{"compound": "orthorhombic Cu3TaSe2S2", "space_group": "Cmm2", "method": "r2SCAN", "maximum zone-centre phonon frequency ω_max of the modelled cell [1/cm]": 410.6, "E_mix (ref. Cu3TaSe4 and Cu3TaS4, both P-43m) [meV atom⁻¹]": -3.246}